Simulation summary

With PET-OMat-S (machine-learned potential), we obtain for Tl2LiInCl6 in P-3m1 (+2% uniaxial strain along [0001]) an energy relative to the unstrained cell of 1.012 meV/atom and a uniaxial stress, positive in tension of 0.562 GPa.